Calculated properties

* gaseous RuH(iPr-amd)(CO)2⁺, doublet, cation of: dicarbonyl(N,N'-diisopropylacetamidinato)hydridoruthenium: ωB97X-D3(BJ) Hirshfeld charge q(Ru) 0.37 e, Hirshfeld atomic charge of the terminal H on the Ru centre -0.03 e, Hirshfeld charge on the N,N'-di(propan-2-yl)ethanimidamidato ligand 0.58 e, net charge on each carbonyl ligand from Hirshfeld population analysis 0.04 e, Hirshfeld spin population on the Ru atom 0.12, Hirshfeld spin population on the terminal H atom bonded to the central Ru 0.00